Computed values

RhCl(PF₃)₂* → Rh(PF₃)₂* + Cl* on Rh(111) precovered with 15.9 Zn/nm², slab cell with a surface area of 1.57 nm² / rev-vdW-DF2 / breaking Rh-Cl bond distance at the TS 3.28 Å / imaginary frequency of the transition state (magnitude, rigid slab) 28 cm^-1 / net Bader charge of the adsorbate at the transition state -1.04 e / zero-point energy contribution to the forward activation barrier -0.01 eV